Relaxed structures from a DFT study of W substituting for Al at the coincidence interface of Al-terminated θ-CuAl2(001) with Ta-terminated WC-type TaN(0001)

They can include metastable forms and reference structures, such as a clean host or a free molecule. Learned potentials proposed many of the starting structures, and made any amorphous part.

A slab (Al61Cu31N45Ta60W), relaxed in r2SCAN with the first 48 atoms held:
198
Lattice="6.0007 6.0007 0 -12.0015 6.0007 0 0 0 35.52" pbc="T T F"
N 1.68 2.054 13.746
N -9.531 5.256 13.701
N -1.928 5.659 13.749
N 5.671 6.046 13.747
N -4.745 6.469 13.737
N -7.523 7.259 13.728
N -5.535 9.249 13.729
N -1.137 2.862 13.8
N -3.934 3.651 13.75
N 3.668 4.057 13.757
N -6.737 4.447 13.77
N 0.883 4.844 13.791
N 2.879 6.842 13.792
N 0.071 7.654 13.776
N -2.721 8.462 13.771
Ta -2.366 4.076 15.233
Ta -5.137 4.861 15.187
Ta -7.973 5.676 15.172
Ta -0.339 6.023 15.22
Ta -10.721 6.429 15.155
Ta -3.154 6.846 15.186
Ta 1.687 8.048 15.224
Ta -8.712 8.436 15.191
Ta -3.969 9.682 15.174
Ta -6.727 10.421 15.196
Ta -1.525 1.22 15.271
Ta 0.488 3.234 15.269
Ta 2.478 5.23 15.32
Ta -5.948 7.657 15.251
Ta -1.124 8.832 15.311
Cu -6.841 4.748 17.242
Cu -3.059 8.53 17.239
Cu -9.945 7.494 17.337
Cu -5.804 11.642 17.342
Cu -2.603 2.602 17.419
Cu -0.912 4.29 17.423
Al -4.739 3.614 17.632
Al -9.335 5.018 17.601
Al -1.927 6.425 17.613
Al -4.758 6.456 17.589
Al 0.818 6.852 17.598
Al -8.035 9.699 17.561
Al -7.471 7.071 17.698
Al -5.394 9.16 17.7
Al -0.283 1.967 17.804
Al 1.44 4.119 17.8
Al 3.557 6.237 17.795
Al -1.16 8.836 18.72
Ta -1.534 1.257 6.514
Ta 0.467 3.257 6.513
Ta -2.331 4.054 6.514
Ta -5.13 4.853 6.507
Ta 2.467 5.257 6.514
Ta -7.932 5.655 6.5
Ta -0.331 6.055 6.515
Ta -10.735 6.457 6.503
Ta -3.13 6.854 6.507
Ta -5.932 7.655 6.5
Ta 1.669 8.055 6.515
Ta -8.734 8.458 6.504
Ta -1.129 8.854 6.508
Ta -3.931 9.655 6.5
Ta -6.734 10.458 6.504
N 1.665 2.059 7.98
N -1.133 2.856 7.989
N -3.932 3.654 7.987
N 3.665 4.059 7.981
N -6.732 4.454 7.979
N 0.868 4.856 7.99
N -9.534 5.257 7.973
N -1.931 5.655 7.987
N 5.665 6.059 7.98
N -4.732 6.455 7.978
N 2.868 6.856 7.99
N -7.534 7.257 7.973
N 0.069 7.655 7.988
N -2.731 8.455 7.979
N -5.534 9.258 7.973
Ta -1.528 1.251 9.416
Ta 0.472 3.252 9.415
Ta -2.326 4.05 9.414
Ta -5.126 4.849 9.405
Ta 2.473 5.251 9.417
Ta -7.927 5.65 9.396
Ta -0.326 6.05 9.416
Ta -10.729 6.452 9.399
Ta -3.126 6.85 9.405
Ta -5.927 7.651 9.397
Ta 1.674 8.05 9.416
Ta -8.729 8.452 9.401
Ta -1.125 8.849 9.409
Ta -3.927 9.65 9.396
Ta -6.729 10.452 9.401
N -9.531 5.253 10.846
N 1.668 2.058 10.859
N -1.13 2.853 10.879
N -3.93 3.651 10.87
N 3.667 4.057 10.863
N -6.73 4.449 10.861
N 0.871 4.853 10.88
N -1.928 5.653 10.87
N 5.666 6.056 10.86
N -4.731 6.454 10.858
N 2.871 6.853 10.88
N -7.53 7.255 10.851
N 0.07 7.653 10.875
N -2.726 8.454 10.861
N -5.531 9.254 10.851
Ta -1.528 1.252 12.337
Ta 0.471 3.251 12.336
Ta -2.327 4.05 12.325
Ta -5.129 4.849 12.31
Ta 2.473 5.251 12.34
Ta -7.926 5.649 12.294
Ta -0.324 6.051 12.329
Ta -10.73 6.453 12.293
Ta -3.126 6.852 12.31
Ta -5.928 7.652 12.303
Ta 1.673 8.048 12.33
Ta -8.728 8.453 12.305
Ta -1.126 8.85 12.333
Ta -3.925 9.65 12.295
Ta -6.73 10.452 12.306
Cu -3.782 1.974 19.342
Cu -9.157 8.4 19.329
Cu -6.729 10.838 19.302
Cu -0.306 5.444 19.372
Cu -3.557 7.978 19.445
Cu -6.329 5.261 19.451
Al -2.274 3.941 19.859
Al -10.62 6.304 19.885
Al -1.507 1.144 20.363
Al 0.542 3.178 20.416
Al -5.469 9.136 20.634
Al -2.687 10.323 20.619
Al -5.533 3.136 20.718
Al 3.409 4.285 20.707
Al -4.255 5.942 20.68
Al -7.4 7.203 20.668
Al 1.55 6.129 20.753
Al -1.483 7.194 20.765
Cu -6.386 11.239 21.616
Cu -3.458 2.215 21.708
Cu -9.5 8.088 21.671
Cu -0.534 5.128 21.752
Cu -6.531 5.175 21.822
Cu -3.519 8.147 21.839
Al 0.464 1.268 22.817
Al -1.448 3.132 22.917
Al -4.447 4.223 22.874
Al 1.562 4.191 22.894
Al 3.499 6.182 22.866
Al -7.417 9.142 22.851
Al -8.579 6.082 23.014
Al -2.566 6.077 23.007
Al -5.551 7.206 23.036
Al 0.418 7.225 23.001
Al -1.526 9.119 22.984
Al -4.478 10.161 23.071
Cu -6.494 11.284 24.022
Cu -3.544 2.239 24.102
Cu -9.502 8.187 24.108
Cu -6.421 5.082 24.223
Cu -0.435 5.201 24.209
Cu -3.549 8.135 24.298
Cu -5.952 9.031 24.937
Al 3.583 4.195 25.16
Al -10.488 6.205 25.214
Al -1.52 1.19 25.262
Al 0.618 3.231 25.297
Al -7.534 7.093 25.341
Al -2.528 10.196 25.303
Cu -1.885 3.684 25.44
Al 1.573 6.111 25.367
Al 0.014 8.774 25.418
Al -4.142 4.698 25.468
Al -1.882 6.731 25.496
Al -4.797 7.23 26.265
Cu -3.605 2.251 26.44
Cu -6.45 11.268 26.504
Cu -6.417 5.173 26.648
Cu -9.395 8.107 26.729
Cu -4.502 9.774 26.917
W -0.325 5.073 27.077
Al -6.935 9.017 27.346
Al 2.305 4.485 27.487
Al -2.868 5.691 27.807
Al -10.547 6.126 27.92
Al 4.112 6.625 27.93
Al -1.048 7.652 27.906
Al 0.407 2.599 27.96
Al -2.075 3.283 28.021
Al -2.282 10.141 27.996
Al -4.958 3.589 28.069
Al 1.388 6.828 28.111
Al -7.875 6.723 28.173
Al -3.729 8.092 28.653
Al -5.415 6.117 28.867

A slab (Al61Cu31N45Ta60W), relaxed in r2SCAN with the first 48 atoms held:
198
Lattice="6.0007 6.0007 0 -12.0015 6.0007 0 0 0 35.52" pbc="T T F"
N 1.68 2.054 13.746
N -9.531 5.256 13.701
N -1.928 5.659 13.749
N 5.671 6.046 13.747
N -4.745 6.469 13.737
N -7.523 7.259 13.728
N -5.535 9.249 13.729
N -1.137 2.862 13.8
N -3.934 3.651 13.75
N 3.668 4.057 13.757
N -6.737 4.447 13.77
N 0.883 4.844 13.791
N 2.879 6.842 13.792
N 0.071 7.654 13.776
N -2.721 8.462 13.771
Ta -2.366 4.076 15.233
Ta -5.137 4.861 15.187
Ta -7.973 5.676 15.172
Ta -0.339 6.023 15.22
Ta -10.721 6.429 15.155
Ta -3.154 6.846 15.186
Ta 1.687 8.048 15.224
Ta -8.712 8.436 15.191
Ta -3.969 9.682 15.174
Ta -6.727 10.421 15.196
Ta -1.525 1.22 15.271
Ta 0.488 3.234 15.269
Ta 2.478 5.23 15.32
Ta -5.948 7.657 15.251
Ta -1.124 8.832 15.311
Cu -6.841 4.748 17.242
Cu -3.059 8.53 17.239
Cu -9.945 7.494 17.337
Cu -5.804 11.642 17.342
Cu -2.603 2.602 17.419
Cu -0.912 4.29 17.423
Al -4.739 3.614 17.632
Al -9.335 5.018 17.601
Al -1.927 6.425 17.613
Al -4.758 6.456 17.589
Al 0.818 6.852 17.598
Al -8.035 9.699 17.561
Al -7.471 7.071 17.698
Al -5.394 9.16 17.7
Al -0.283 1.967 17.804
Al 1.44 4.119 17.8
Al 3.557 6.237 17.795
Al -1.16 8.836 18.72
Ta -1.534 1.257 6.513
Ta 0.467 3.257 6.513
Ta -2.331 4.054 6.514
Ta -5.13 4.853 6.507
Ta 2.467 5.257 6.514
Ta -7.932 5.655 6.5
Ta -0.331 6.055 6.515
Ta -10.735 6.457 6.503
Ta -3.13 6.854 6.507
Ta -5.932 7.655 6.5
Ta 1.669 8.055 6.515
Ta -8.734 8.458 6.504
Ta -1.129 8.854 6.508
Ta -3.931 9.655 6.5
Ta -6.734 10.458 6.504
N 1.665 2.059 7.98
N -1.133 2.856 7.989
N -3.932 3.654 7.987
N 3.666 4.059 7.981
N -6.732 4.454 7.979
N 0.868 4.856 7.99
N -9.534 5.257 7.973
N -1.931 5.655 7.987
N 5.665 6.059 7.98
N -4.732 6.455 7.978
N 2.868 6.856 7.99
N -7.534 7.257 7.973
N 0.069 7.655 7.988
N -2.731 8.455 7.979
N -5.534 9.258 7.973
Ta -1.528 1.251 9.416
Ta 0.472 3.252 9.415
Ta -2.326 4.049 9.414
Ta -5.126 4.849 9.405
Ta 2.473 5.251 9.417
Ta -7.927 5.65 9.396
Ta -0.326 6.05 9.416
Ta -10.729 6.452 9.398
Ta -3.125 6.85 9.405
Ta -5.927 7.65 9.397
Ta 1.674 8.05 9.416
Ta -8.729 8.452 9.401
Ta -1.125 8.849 9.409
Ta -3.927 9.65 9.396
Ta -6.729 10.452 9.401
N -9.531 5.253 10.846
N 1.668 2.058 10.859
N -1.13 2.853 10.879
N -3.93 3.651 10.87
N 3.667 4.057 10.863
N -6.73 4.449 10.861
N 0.871 4.853 10.88
N -1.928 5.653 10.87
N 5.666 6.056 10.86
N -4.731 6.454 10.858
N 2.871 6.853 10.88
N -7.53 7.255 10.851
N 0.07 7.653 10.875
N -2.726 8.454 10.862
N -5.531 9.254 10.851
Ta -1.529 1.252 12.337
Ta 0.471 3.251 12.336
Ta -2.327 4.05 12.325
Ta -5.129 4.849 12.311
Ta 2.473 5.251 12.34
Ta -7.926 5.649 12.295
Ta -0.324 6.051 12.329
Ta -10.73 6.453 12.293
Ta -3.126 6.852 12.31
Ta -5.928 7.652 12.303
Ta 1.673 8.048 12.329
Ta -8.728 8.453 12.304
Ta -1.126 8.85 12.333
Ta -3.925 9.65 12.295
Ta -6.73 10.452 12.305
Cu -3.766 1.958 19.343
Cu -9.143 8.385 19.326
Cu -6.729 10.837 19.294
Cu -6.298 5.257 19.449
Cu -0.329 5.423 19.377
Cu -3.53 8.016 19.457
Al -2.313 3.964 19.941
Al -10.619 6.302 19.884
Al -1.488 1.152 20.357
Al 0.556 3.173 20.399
Al -8.644 4.375 20.624
Al -5.456 9.141 20.628
Al -5.519 3.122 20.714
Al 3.406 4.279 20.693
Al -4.282 6.022 20.722
Al 1.539 6.108 20.737
Al -7.342 7.209 20.663
Al -1.466 7.185 20.761
Cu -6.41 11.237 21.607
Cu -3.433 2.188 21.702
Cu -9.474 8.088 21.663
Cu -0.54 5.112 21.775
Cu -6.469 5.177 21.839
Cu -3.479 8.2 21.838
Al 0.493 1.218 22.789
Al -4.366 4.211 22.824
Al 3.466 6.131 22.848
Al -7.416 9.114 22.832
Al 1.543 4.169 22.896
Al -1.44 3.114 22.959
Al -8.489 6.099 22.984
Al 0.433 7.147 23.021
Al -1.42 9.135 22.968
Al -4.454 10.261 22.973
Al -2.573 6.149 23.055
Al -5.432 7.181 23.154
Cu -6.528 11.219 24.024
Cu -3.54 2.217 24.104
Cu -9.446 8.117 24.11
Cu -6.249 5.116 24.269
Cu -0.561 5.173 24.301
Cu -3.501 8.336 24.269
Cu -5.955 9.024 24.854
Al 0.574 3.056 25.134
Al -1.501 1.057 25.201
Al -8.363 4.302 25.236
Al -10.498 6.083 25.178
Al 1.641 5.979 25.291
Al 3.623 4.044 25.396
Al -7.468 7.088 25.402
Al -0.021 8.651 25.45
Al -4.003 4.521 25.483
Cu -1.8 3.391 25.596
Al -2.083 6.872 25.624
W -4.754 6.955 26.062
Cu -3.76 2.108 26.467
Cu -4.278 9.714 26.528
Cu -6.43 11.162 26.613
Cu -6.462 5.073 26.665
Cu -9.584 7.978 26.665
Al -0.587 5.024 26.947
Al -6.426 8.748 27.379
Al -0.043 1.916 27.5
Al 1.879 4.179 27.526
Al 3.679 6.24 27.659
Al -3.125 5.662 27.893
Al -10.409 5.768 27.889
Al -8.193 4.129 28.022
Al -2.308 3.141 28.14
Al -5.124 3.561 28.124
Al 1.185 6.694 28.123
Al -1.229 7.569 28.148
Al -8.025 6.828 28.214
Al -3.841 8.097 28.397
Al -5.628 6.217 28.805

A slab (Al61Cu31N45Ta60W, net moment 0.7 μB), relaxed in r2SCAN with the first 48 atoms held:
198
Lattice="6.0007 6.0007 0 -12.0015 6.0007 0 0 0 35.52" pbc="T T F"
N 1.68 2.054 13.746
N -9.531 5.256 13.701
N -1.928 5.659 13.749
N 5.671 6.046 13.747
N -4.745 6.469 13.737
N -7.523 7.259 13.728
N -5.535 9.249 13.729
N -1.137 2.862 13.8
N -3.934 3.651 13.75
N 3.668 4.057 13.757
N -6.737 4.447 13.77
N 0.883 4.844 13.791
N 2.879 6.842 13.792
N 0.071 7.654 13.776
N -2.721 8.462 13.771
Ta -2.366 4.076 15.233
Ta -5.137 4.861 15.187
Ta -7.973 5.676 15.172
Ta -0.339 6.023 15.22
Ta -10.721 6.429 15.155
Ta -3.154 6.846 15.186
Ta 1.687 8.048 15.224
Ta -8.712 8.436 15.191
Ta -3.969 9.682 15.174
Ta -6.727 10.421 15.196
Ta -1.525 1.22 15.271
Ta 0.488 3.234 15.269
Ta 2.478 5.23 15.32
Ta -5.948 7.657 15.251
Ta -1.124 8.832 15.311
Cu -6.841 4.748 17.242
Cu -3.059 8.53 17.239
Cu -9.945 7.494 17.337
Cu -5.804 11.642 17.342
Cu -2.603 2.602 17.419
Cu -0.912 4.29 17.423
Al -4.739 3.614 17.632
Al -9.335 5.018 17.601
Al -1.927 6.425 17.613
Al -4.758 6.456 17.589
Al 0.818 6.852 17.598
Al -8.035 9.699 17.561
Al -7.471 7.071 17.698
Al -5.394 9.16 17.7
Al -0.283 1.967 17.804
Al 1.44 4.119 17.8
Al 3.557 6.237 17.795
Al -1.16 8.836 18.72
W -3.461 5.184 4.595
Ta -1.532 1.25 6.513
Ta 0.474 3.255 6.513
Ta -2.297 4.02 6.538
Ta -5.152 4.845 6.511
Ta 2.46 5.264 6.516
Ta -7.931 5.652 6.504
Ta -0.317 6.059 6.476
Ta -10.73 6.453 6.5
Ta -3.122 6.875 6.511
Ta -5.947 7.671 6.473
Ta 1.665 8.041 6.476
Ta -8.738 8.46 6.502
Ta -1.13 8.854 6.508
Ta -3.928 9.655 6.504
Ta -6.737 10.461 6.502
N 1.67 2.057 7.979
N -1.096 2.819 8.016
N -3.935 3.653 7.974
N 3.667 4.057 7.979
N -6.769 4.45 8.001
N 0.871 4.854 7.986
N -9.538 5.261 7.973
N -1.93 5.658 7.974
N 5.667 6.054 7.979
N -4.735 6.458 7.968
N 2.869 6.853 7.986
N -7.536 7.26 7.967
N 0.07 7.654 7.97
N -2.727 8.492 8.001
N -5.537 9.26 7.968
Ta -1.526 1.246 9.419
Ta 0.478 3.249 9.419
Ta -2.324 4.047 9.417
Ta -5.131 4.851 9.406
Ta 2.472 5.252 9.418
Ta -7.929 5.653 9.399
Ta -0.328 6.05 9.407
Ta -10.728 6.451 9.399
Ta -3.127 6.854 9.406
Ta -5.926 7.65 9.392
Ta 1.674 8.052 9.407
Ta -8.727 8.453 9.402
Ta -1.127 8.851 9.413
Ta -3.93 9.653 9.4
Ta -6.729 10.451 9.402
N -9.532 5.254 10.848
N 1.669 2.058 10.86
N -1.129 2.851 10.88
N -3.931 3.65 10.867
N 3.667 4.057 10.864
N -6.731 4.45 10.863
N 0.871 4.855 10.88
N -1.927 5.653 10.867
N 5.666 6.055 10.861
N -4.732 6.455 10.857
N 2.869 6.853 10.881
N -7.529 7.256 10.852
N 0.073 7.651 10.872
N -2.726 8.455 10.863
N -5.533 9.253 10.852
Ta -1.529 1.252 12.338
Ta 0.471 3.252 12.337
Ta -2.327 4.05 12.323
Ta -5.129 4.849 12.309
Ta 2.472 5.252 12.34
Ta -7.926 5.649 12.296
Ta -0.324 6.051 12.326
Ta -10.731 6.454 12.294
Ta -3.126 6.852 12.309
Ta -5.928 7.652 12.302
Ta 1.672 8.048 12.327
Ta -8.728 8.454 12.305
Ta -1.126 8.85 12.333
Ta -3.925 9.65 12.296
Ta -6.73 10.452 12.306
Cu -3.78 1.979 19.348
Cu -9.14 8.394 19.308
Cu -6.732 10.842 19.3
Cu -0.334 5.453 19.369
Cu -6.315 5.254 19.459
Cu -3.55 7.988 19.458
Al -2.278 3.938 19.872
Al -10.622 6.295 19.873
Al -1.508 1.149 20.37
Al 0.524 3.179 20.388
Al -5.463 9.151 20.633
Al -2.679 10.328 20.617
Al -5.526 3.138 20.74
Al 3.38 4.295 20.674
Al -4.245 5.957 20.704
Al 1.53 6.125 20.733
Al -7.389 7.197 20.657
Al -1.476 7.209 20.775
Cu -9.525 8.074 21.615
Cu -6.428 11.226 21.623
Cu -3.457 2.2 21.719
Cu -0.555 5.137 21.751
Cu -6.507 5.169 21.843
Cu -3.51 8.173 21.859
Al 0.415 1.273 22.75
Al -7.45 9.13 22.808
Al -4.378 4.249 22.888
Al 1.516 4.178 22.877
Al 3.457 6.148 22.882
Al -1.467 3.168 22.953
Al -8.595 6.057 22.952
Al -5.537 7.215 23.023
Al 0.444 7.171 23.011
Al -1.498 9.109 22.993
Al -2.53 6.159 23.06
Al -4.508 10.15 23.077
Cu -9.496 8.161 24.032
Cu -6.54 11.252 24.03
Cu -3.531 2.228 24.108
Cu -6.376 5.076 24.236
Cu -0.488 5.187 24.264
Cu -3.544 8.165 24.376
Cu -6.031 8.962 24.885
Al -10.547 6.237 25.093
Al -1.459 1.2 25.24
Al 0.568 3.099 25.174
Al 3.594 4.089 25.234
Al -8.558 4.287 25.287
Al 1.647 5.962 25.312
Al -7.643 7.013 25.306
Al -0.156 8.466 25.43
Cu -1.928 3.683 25.574
Al -4.244 4.385 25.606
Al -2.294 6.376 25.744
Al -5.038 6.957 26.046
Cu -3.639 2.036 26.454
Cu -6.318 11.151 26.53
Cu -6.441 4.942 26.634
Cu -9.407 7.911 26.765
Cu -4.415 9.339 26.756
Al -0.448 4.835 27.154
Al -6.946 8.924 27.339
Al 0.164 1.801 27.512
Al 2.117 4.13 27.478
Al -10.162 5.64 27.666
Al 3.907 6.263 27.727
Al -1.042 7.378 27.915
Al -2.211 9.829 27.959
Al -5.086 3.255 28.102
Al 1.368 6.557 28.139
Al -2.207 3.029 28.17
Al -7.728 6.547 28.158
Al -3.587 7.516 28.239
Al -5.351 5.74 28.839

A slab (Al61Cu31N45Ta60W, net moment 1.1 μB), relaxed in r2SCAN with the first 48 atoms held:
198
Lattice="6.0007 6.0007 0 -12.0015 6.0007 0 0 0 35.52" pbc="T T F"
N 1.68 2.054 13.746
N -9.531 5.256 13.701
N -1.928 5.659 13.749
N 5.671 6.046 13.747
N -4.745 6.469 13.737
N -7.523 7.259 13.728
N -5.535 9.249 13.729
N -1.137 2.862 13.8
N -3.934 3.651 13.75
N 3.668 4.057 13.757
N -6.737 4.447 13.77
N 0.883 4.844 13.791
N 2.879 6.842 13.792
N 0.071 7.654 13.776
N -2.721 8.462 13.771
Ta -2.366 4.076 15.233
Ta -5.137 4.861 15.187
Ta -7.973 5.676 15.172
Ta -0.339 6.023 15.22
Ta -10.721 6.429 15.155
Ta -3.154 6.846 15.186
Ta 1.687 8.048 15.224
Ta -8.712 8.436 15.191
Ta -3.969 9.682 15.174
Ta -6.727 10.421 15.196
Ta -1.525 1.22 15.271
Ta 0.488 3.234 15.269
Ta 2.478 5.23 15.32
Ta -5.948 7.657 15.251
Ta -1.124 8.832 15.311
Cu -6.841 4.748 17.242
Cu -3.059 8.53 17.239
Cu -9.945 7.494 17.337
Cu -5.804 11.642 17.342
Cu -2.603 2.602 17.419
Cu -0.912 4.29 17.423
Al -4.739 3.614 17.632
Al -9.335 5.018 17.601
Al -1.927 6.425 17.613
Al -4.758 6.456 17.589
Al 0.818 6.852 17.598
Al -8.035 9.699 17.561
Al -7.471 7.071 17.698
Al -5.394 9.16 17.7
Al -0.283 1.967 17.804
Al 1.44 4.119 17.8
Al 3.557 6.237 17.795
Al -1.16 8.836 18.72
W -1.981 5.706 4.564
Ta -1.525 1.243 6.51
Ta 0.452 3.271 6.506
Ta -2.329 4.05 6.503
Ta -5.11 4.851 6.491
Ta 2.479 5.248 6.51
Ta -7.921 5.644 6.499
Ta -0.326 6.051 6.503
Ta -10.736 6.466 6.499
Ta -3.139 6.862 6.508
Ta -5.95 7.657 6.494
Ta 1.666 8.057 6.503
Ta -8.744 8.458 6.5
Ta -1.127 8.834 6.492
Ta -3.932 9.673 6.494
Ta -6.734 10.457 6.505
N 1.668 2.056 7.972
N -1.108 2.839 8.002
N -3.958 3.657 7.996
N 3.668 4.056 7.98
N -6.734 4.456 7.953
N 0.885 4.831 8.003
N -9.535 5.258 7.969
N -1.933 5.657 7.989
N 5.667 6.056 7.98
N -4.761 6.446 7.989
N 2.87 6.853 7.985
N -7.535 7.259 7.969
N 0.066 7.681 7.997
N -2.722 8.484 7.99
N -5.537 9.26 7.969
Ta -1.527 1.251 9.417
Ta 0.475 3.248 9.417
Ta -2.328 4.05 9.414
Ta -5.131 4.85 9.402
Ta 2.472 5.25 9.418
Ta -7.928 5.651 9.393
Ta -0.326 6.052 9.416
Ta -10.728 6.451 9.398
Ta -3.129 6.853 9.408
Ta -5.927 7.65 9.396
Ta 1.672 8.052 9.415
Ta -8.728 8.451 9.4
Ta -1.126 8.854 9.406
Ta -3.926 9.651 9.396
Ta -6.728 10.451 9.403
N -9.531 5.254 10.846
N 1.668 2.057 10.86
N -1.131 2.853 10.881
N -3.931 3.651 10.871
N 3.668 4.056 10.864
N -6.731 4.45 10.861
N 0.872 4.853 10.883
N -1.929 5.653 10.869
N 5.667 6.056 10.86
N -4.733 6.455 10.86
N 2.871 6.852 10.883
N -7.531 7.255 10.851
N 0.07 7.654 10.877
N -2.727 8.456 10.864
N -5.532 9.254 10.853
Ta -1.529 1.252 12.337
Ta 0.471 3.251 12.336
Ta -2.327 4.05 12.322
Ta -5.129 4.849 12.309
Ta 2.473 5.251 12.339
Ta -7.926 5.649 12.293
Ta -0.324 6.051 12.327
Ta -10.73 6.453 12.293
Ta -3.126 6.853 12.308
Ta -5.928 7.652 12.302
Ta 1.673 8.048 12.328
Ta -8.728 8.453 12.304
Ta -1.126 8.851 12.332
Ta -3.925 9.65 12.295
Ta -6.73 10.452 12.306
Cu -3.778 1.978 19.347
Cu -9.136 8.391 19.309
Cu -6.73 10.839 19.3
Cu -0.332 5.45 19.368
Cu -6.311 5.251 19.459
Cu -3.546 7.983 19.458
Al -2.272 3.933 19.875
Al -10.619 6.292 19.873
Al -1.505 1.145 20.37
Al 0.529 3.175 20.388
Al -5.459 9.148 20.632
Al -2.676 10.324 20.618
Al -5.523 3.134 20.739
Al 3.383 4.291 20.676
Al -4.241 5.954 20.705
Al 1.534 6.122 20.73
Al -7.385 7.194 20.657
Al -1.471 7.205 20.774
Cu -9.519 8.071 21.615
Cu -6.424 11.222 21.623
Cu -3.452 2.195 21.718
Cu -0.55 5.132 21.75
Cu -6.503 5.164 21.843
Cu -3.506 8.169 21.858
Al 0.421 1.268 22.75
Al -7.445 9.125 22.808
Al -4.373 4.244 22.888
Al 1.52 4.173 22.877
Al 3.461 6.143 22.881
Al -1.461 3.162 22.951
Al -8.589 6.053 22.952
Al -5.532 7.211 23.023
Al 0.448 7.166 23.009
Al -1.493 9.104 22.991
Al -2.525 6.154 23.059
Al -4.503 10.145 23.077
Cu -9.491 8.156 24.032
Cu -6.534 11.248 24.03
Cu -3.526 2.223 24.107
Cu -6.372 5.069 24.235
Cu -0.484 5.181 24.262
Cu -3.538 8.159 24.376
Cu -6.024 8.958 24.885
Al -10.541 6.233 25.093
Al -1.454 1.195 25.239
Al 0.573 3.093 25.175
Al 3.6 4.085 25.235
Al -8.553 4.282 25.286
Al 1.651 5.955 25.311
Al -7.635 7.008 25.306
Al -0.151 8.461 25.428
Cu -1.924 3.678 25.572
Al -4.239 4.379 25.605
Al -2.288 6.37 25.743
Al -5.032 6.953 26.045
Cu -3.635 2.03 26.452
Cu -6.31 11.145 26.53
Cu -6.435 4.939 26.633
Cu -9.4 7.904 26.764
Cu -4.409 9.333 26.757
Al -0.445 4.826 27.155
Al -6.942 8.919 27.339
Al 0.171 1.789 27.51
Al 2.12 4.121 27.478
Al -10.155 5.633 27.667
Al 3.912 6.25 27.722
Al -1.034 7.369 27.913
Al -2.204 9.822 27.955
Al -5.081 3.248 28.101
Al 1.374 6.549 28.137
Al -2.2 3.015 28.167
Al -7.721 6.542 28.159
Al -3.579 7.508 28.237
Al -5.344 5.733 28.839
